formula; case; theory; remark; result
isolated slab with 12 metal-atom layers built from bulk ferroelectric Pca21 Hf0.5Zr0.5O2 in the (011) orientation; polar c axis, layer-by-layer Hf/Zr ordering, OH⁻ and H⁺ adsorbed on the positive and negative faces respectively, each at 1 per 37 Å²; one-shot HSE06 on r2SCAN+rVV10 orbitals and geometries; "not checked against measurements; sensitive to the arrangement of H; the k-mesh can miss a band edge"; "ionization potential E_vac − E_VBM at the positively polarized surface 7.79 eV; ionisation energy I of the surface with negative bound charge 6.40 eV; EA (positive polar face) 2.77 eV; electron affinity (negative polarization face) 1.38 eV; calculated band gap (counting any surface states) 5.02 eV"
isolated slab with 4 metal-atom layers built from bulk ferroelectric Pca21 HfO2 in the (110) orientation; polar axis along c, clean surfaces; HSE06 on r2SCAN+rVV10 geometries; "not checked against measurements; the k-mesh can miss a band edge"; "two-surface average ionization energy (IE) 6.72 eV; electron affinity χ (two-surface average) 1.56 eV; calculated band gap (counting any surface states) 5.16 eV"
substrate-free ZrO2 film 5 cation layers thick, cut parallel to the (211) plane of the antipolar Pbca crystal; hkl relative to a 10.1 Å × 5.3 Å × 5.1 Å cell, unpassivated; one-shot HSE06 on r2SCAN+rVV10 orbitals and geometries; "not checked against measurements; the k-mesh can miss a band edge"; "two-surface average ionization energy (IE) 7.80 eV; electron affinity χ (two-surface average) 2.61 eV; calculated band gap (counting any surface states) 5.19 eV"